Simulation summary

[r2SCAN+rVV10] H-covered Si(110) with one adatom bound to each topmost Si, etch step (*Si)(*SiH)2SiH + H2O(g) + H2O(g) → (*Si)(*SiH)2Si(OH) + H2(g) + H2O(g) (H2O replacing H, with a second H2O as the proton's relay), cell area 1.25 nm² (remark: its k-points omit Γ, so the gap may be too wide): lowest unoccupied level of the slab (after the step, with any gaseous product gone, relative to vacuum) = -3.31 eV